Calculations on YMo2Fe5Co5 (P-1) with DFT (r2SCAN) yield a per-atom electron population of the occupied Co(3d) states of 7.8 and a DOS-weighted average of E − EF over occupied Co 3d states of -2.60 eV.